DFT results

RhPS (space group Pca2₁); DFT-r2SCAN; largest electro-optic tensor element r_ij: 0.82 pm/V; maximum electro-optic figure of merit n³r: 48.9 pm/V; highest n³r normalized by the relative permittivity in the field direction: 2.64 pm/V
Ba3MnTa2O9 (space group P-3m1), at 300 K; r2SCAN+U; lattice thermal conductivity along the a axis: 4.6 W/mK; LTC along the b-axis: 4.6 W/mK; lattice part of the thermal conductivity along c: 3.7 W/mK